DFT (r2SCAN) run on tetragonal Ga26Ti10BaO5 (I4/mmm) finished: B_0 = 120 GPa
r²SCAN+rVV10 run on orthorhombic Sc30FeGdTe16Se32 (Pmm2) finished: B_0 = 48 GPa
r²SCAN+rVV10 run on CuPt-ordered InSb0.5As0.5 (R3m) finished: B_0 = 51 GPa
DFT (r2SCAN) run on tetragonal ZnRh2Fe (I4/mmm) finished: B_0 = 208 GPa
DFT (r2SCAN) run on V2WCr (Fm-3m) finished: B_0 = 166 GPa
r²SCAN+U run on Zn2Mn3O8 (P4332) finished: B_0 = 160 GPa
DFT (r2SCAN) run on cubic V3Ga2Ca3O12 (Ia-3d) finished: B_0 = 141 GPa
DFT (r2SCAN) run on SrCu2Si (Cmcm) finished: B_0 = 73 GPa
r²SCAN+rVV10 run on CsInSe2 (C2/c) finished: B_0 = 15 GPa
DFT (r2SCAN) run on Li6MgTe4 (P42/nmc) finished: B_0 = 27 GPa
r²SCAN+U run on monoclinic Rh2Ni3O6 (C2/m) finished: B_0 = 181 GPa
DFT (r2SCAN) run on rhombohedral V3Al2LiO8 (R-3m) finished: B_0 = 199 GPa